Simulation summary

hexagonal B2 Os3 Zr1 (P6/mmm, no. 191) by r2SCAN -> calculated energy band gap 0.00 eV